Calculated properties

When (Zn, Si)-codoped w-Al0.75Sc0.25N with Zn on 4.17% and Si on 4.17% of cation sites (stress-free, Al32Sc12Si2Zn2N48 SQS supercell, one configuration) is calculated with DFT (PBEsol), the longitudinal sound speed along c at open circuit is 8.86 km/s.
When a surface O atom (bonded to Si, and to Hf of the adsorbate; 0.3 Å below the adsorbate-free surface's top heavy atom) beside the adsorbed product of the step O-Hf(OMe)3* → O-HfH(OMe)2* + H2C=O (earlier: Hf(OMe)4 monomer binds at O-H and loses OMe as MeOH) on silanol-terminated SiO2 (α-cristobalite, (101) face) with 4.9 single ≡Si–OH sites per nm² (adsorbed at a surface density of 0.61 × 10¹⁴ per cm²) is calculated with r2SCAN on r2SCAN+rVV10 geometries (remark: the product may have lower forms), the Bader charge of O (ground state) is -1.45 e and the Bader charge of O (with the core hole, counting its charge) is -0.82 e.
We ran DFT (PBEsol) on a single Ru adatom on W(110) with Sn in a quarter of its top layer (remark: not checked against measurements; the added element's arrangement is assumed) and found that its hopping diffusion barrier in the easiest direction is 1.498 eV and its barrier for exchange with a surface atom is 1.782 eV.
When Na_Mo in free-standing monolayer 2H-MoS2 is calculated with HSE06 hybrid DFT (remark: a charge is only barely stable; such values missed their lab check), the transition level above valence band (-1/-2) is 2.20 eV, the transition level below conduction band (-1/-2) is 0.02 eV and the transition level relative to the vacuum level (-1/-2) is -4.17 eV.
We ran HSE06 hybrid DFT on polar orthorhombic (Pca21) HfO2 with Sm on 12.5% of the cation sites and compensating vacancies on 3.12% of the O sites (stress-free, Hf28Sm4O62 SQS supercell, one configuration) and found that its mean static permittivity (at fixed strain) is 22.0, its static permittivity along the long axis a (at fixed strain) is 19.2, its static permittivity along b (at fixed strain) is 22.5 and its static permittivity along the polar axis c (at fixed strain) is 24.4.
When Al2NiSc [Cmcm] (r2SCAN structure, axes a < c < b) is calculated with PBEsol + Boltzmann transport with a constant relaxation time (remark: the same calculation in r2SCAN missed its lab check on Hall coefficients for a constant mean free path; a component's sign depends on the scattering that is assumed; so anisotropic that a polycrystal's value can lie far from the mean), the ordinary weak-field Hall coefficient at 295 K (negative if electron-like) (field along a) is -0.285 ×10⁻¹⁰ m³/C, the ordinary weak-field Hall coefficient at 295 K (negative if electron-like) (field along b) is 1.33 ×10⁻¹⁰ m³/C, the ordinary weak-field Hall coefficient at 295 K (negative if electron-like) (field along c) is 2.68 ×10⁻¹⁰ m³/C and the ordinary weak-field Hall coefficient at 295 K (negative if electron-like) (averaged over directions) is 1.24 ×10⁻¹⁰ m³/C.
We ran HISS on Co on Hf's site in monoclinic HfO2 [P21/c] (net spin 3 μB at charge +2 and 2 μB at charge +1, in a metastable form at charge +2) (remark: the same atoms are lower as another defect; the spin is unsure; the host also self-traps holes; from an extrapolated curve; such barriers missed their lab check, and real ones can be far lower) and found that its Marcus capture barrier (hole capture at charge +1) is 0.09 eV.
We ran r2SCAN meta-GGA on a Zn atom (bonded to 4 O; 3.81 Å from the defect) at an O vacancy holding two H (charge +2; as one H on metal and a hydroxyl; the missing O was bonded to 3 In and 1 Zn; nearest metals Zn at 1.9 Å, In at 2.0 Å, In at 2.3 Å, In at 2.9 Å and Zn at 3.7 Å) in In-Ga-Zn oxide (amorphous, 1:1:2 metal atomic ratio) (remark: not checked against measurements; a learned potential made the glass; without the cell's charged background, about 0.2 eV higher per unit of positive charge; with the core hole its sign may differ) and found that its initial-state Zn 1s binding-energy shift (relative to its element's mean in the defect-free film) is 0.41 eV and its initial-state Zn 1s binding-energy shift (relative to the same atom without the defect) is 0.21 eV.
When InP (space group F-43m) doped with 7.3×10²⁰ cm⁻³ Si occupying 3.7% of the In sublattice (periodic dopant array, charge state q = 0, cell fixed to the undoped r2SCAN+rVV10 lattice, no SOC) is calculated with TASK on r2SCAN geometries (remark: the same calculation in HSE06 missed its lab check), the theoretical change in the band gap on doping (between the host-like band edges) is -0.196 eV.
When the reaction CuH* + H* → Cu* + H2* on Al-terminated θ-CuAl2(001) is calculated with harmonic transition-state theory on rev-vdW-DF2 (remark: this method missed its lab check on barriers; the saddle is only one stage's, and another may be higher; a lower minimum lies just before the saddle; DFT didn't follow the whole path), the log10 of the forward rate constant in s⁻¹ (200 °C, per site at unit coverages) is 6.7, the log10 of the forward rate constant in s⁻¹ (300 °C, per site at unit coverages) is 7.9 and the log10 of the forward rate constant in s⁻¹ (400 °C, per site at unit coverages) is 8.7.
We ran HSE06 hybrid DFT on an N dangling bond (backed by two Si) with S in place of the N near the interface of SiO2 on Si3N4 (6.0 Å into the amorphous Si3N4 from interface 2) (remark: one site in one model; this method missed its lab check) and found that its isotropic S-33 hyperfine coupling of the atom with the most spin (charge state +1) is 139.6 MHz.
When the surface reaction CH3(a) → CH2(a) + H(a) over HfSi(210) is calculated with non-spin-polarized r2SCAN+rVV10//rev-vdW-DF2 (remark: the same calculation in rev-vdW-DF2 missed its lab check; these minima needn't be the lowest), the forward barrier from the local minimum just before the transition state is 0.909 eV and the reverse barrier from the local minimum just after the transition state is 1.037 eV.
We ran r2SCAN meta-GGA on the O vacancy in IGZO (InGaZnO4) [P2/m] (Ga and Zn ordered in rows, charge 0, on the O site with 2 Ga at 1.88 to 2.15 Å and 2 Zn at 1.97 Å, atom: Zn with 4 O at 2.01 to 2.28 Å, 1.7 Å from the defect) (remark: the vacancy's electrons may be shared out unevenly) and found that its Bader charge of Zn (ground state) is 1.02 e and its change in the Bader charge of Zn (from the perfect crystal) is -0.31 e.
We ran PBE0-D3(BJ)//ωB97X-D3(BJ) on the gas-phase electron-impact dissociative ionization e + MoO2(OH)2 → MoO(OH)2⁺ + O + 2e (remark: not checked against measurements) and found that its thermochemical threshold energy at 0 K is 14.31 eV.
When Al- and Nb-codoped o-HfO2 (Pca2₁), Al at 6.25% and Nb at 6.25% of the cation sublattice (coherently strained (001) film, 0% biaxial, disorder represented by one Hf28Al2Nb2O64 quasirandom cell, single ferroelectric domain, 1-axis long, 3-axis parallel to the fluorite-referenced polarization) is calculated with DFT (PBEsol) (remark: not checked against measurements), the elastic constant C44 is 85 GPa, the elastic constant C55 is 78 GPa and the elastic constant C66 is 118 GPa.
We ran r2SCAN+rVV10 on the reaction MoO2Cl2 → MoO2Cl* + Cl* at a full inhibitor layer of CF3COOH (bound by CF3COOH → C2O2F3* + ½ H2; 5.6 per nm²) on clean TiN(100) surface (cell footprint 1.78 nm²) (remark: not checked against measurements; a higher saddle may lie on the way; its electronic state is in doubt) and found that its transition-state energy (relative to the separated reactants) is 2.74 eV, its activation barrier (from the adsorbed state) is 3.04 eV and its shift of the transition-state energy by the inhibitor (inhibited less uninhibited surface, each at its best site) is 6.69 eV.
We ran rev-vdW-DF2//r2SCAN+rVV10 on the reaction H(g) + H* → H2(g) (abstraction by a radical) at a surface Si atom on Si(111)-H surface (cell cross-section 1.15 nm² parallel to the surface) (remark: not checked against measurements) and found that its reaction energy (from the separated reactants to the separated products) is -1.28 eV, its reaction energy (from the separated reactants to the adsorbed products, before desorption) is -1.33 eV and its desorption energy of the gaseous product is 0.04 eV.
When the loss of one O atom from adsorbed CH2CCCHCHCHCO to the Rh(211) surface, leaving CH2CCCHCHCHC* and O* is calculated with rev-vdW-DF2 (remark: this method missed its lab check), the activation barrier from the adsorbed reactant is 0.86 eV.
When the dication [HfF(OH)(H2O)5]²⁺ in water (distorted pentagonal bipyramidal, singlet) is calculated with ωB97M-V/SMD//B3LYP-D4 with no outer waters, the Wiberg bond order from Hf to F is 0.70, the Wiberg bond order from Hf to hydroxide is 0.97, the lowest Wiberg bond order from Hf to water is 0.34 and the highest Wiberg bond order from Hf to water is 0.41.
We ran PBE0-D3(BJ) on r2SCAN+rVV10 geometries on one NO molecule in amorphous Si36N22C28H54 (SiCN:H, [H] = 39 at.%) (lowest-energy solute site in one amorphous cell, centred 2.31 Å from the nearest atom of the solute-free host, minimum solute–host separation r(N–H) = 2.27 Å) (remark: not checked against measurements; the glass is a bond-switching model; the search can miss sites where the gas takes an electron or reacts) and found that its solution energy (from the free gas, negative if bound) is -0.19 eV.
We ran r2SCAN+rVV10 on one N2 molecule in organosilicate glass (SiCOH) with CH3/Si = 1 (Si22C22O33H66 model) (single-cell bottleneck, center-to-nearest-atom distance 1.95 Å in the pristine glass, closest approach 2.54 Å between N and H) (remark: not checked against measurements; the glass is a bond-switching model; the top is approximate, as no saddle converged) and found that its barrier to permeation (highest point of the easiest path through the glass, relative to the free gas) is 0.08 eV, its barrier to diffusion (highest point of the easiest path through the glass, relative to the lowest site) is 0.27 eV and its zero-point correction to the barrier to permeation is 0.03 eV.
When free-standing wz-ZnO(10-10) (bulk space group P6_3mc, thickness of 6 cation layers) (double-sided adsorption, 2 HF per side per (2×1) cell of 34 Å²) is calculated with r2SCAN+rVV10 (remark: not checked against measurements), the mean bond length in cation layer 1 (counted from the surface, mean of both faces) is 1.965 Å, the mean bond length in cation layer 2 (counted from the surface, mean of both faces) is 1.970 Å and the mean bond length in cation layer 3 (counted from the surface, mean of both faces) is 1.970 Å.
We ran r2SCAN meta-GGA on fcc Ir(111) with 3.9 O atoms per nm², deposited at random and annealed (mean of 2 samples, 102 Å² surface cell) and found that its mean Ir-O bond length between added atoms and the substrate is 2.05 Å.
We ran r2SCAN meta-GGA on non-crystalline Sn-Zn oxide with Sn and Zn in a 1:1 molar ratio (remark: a learned potential made the glass; not checked against measurements) and found that its share of linked metal-oxygen polyhedra that share a corner is 76 %, its share of linked metal-oxygen polyhedra that share an edge is 23 % and its share of linked metal-oxygen polyhedra that share a face is 1 %.